amorphous InGaZnO$_4$ generated with a cooling rate of 270 K/ps, Zn atom (neighbours O at 1.85, 1.88, 2.08 and 2.09 Å; nearest metal In at 3.10 Å; 2.75 Å from the defect) at interstitial H (charge +1; as a hydroxyl; nearest metals In at 2.4 Å, In at 2.6 Å, Zn at 2.8 Å, Zn at 2.8 Å and Ga at 2.8 Å) | HSE06 on r²SCAN geometries (remark: such values missed their lab check; a learned potential made the glass) | electric quadrupole interaction constant C_Q(⁶⁷Zn) -32.2 MHz | quadrupole asymmetry parameter η 0.73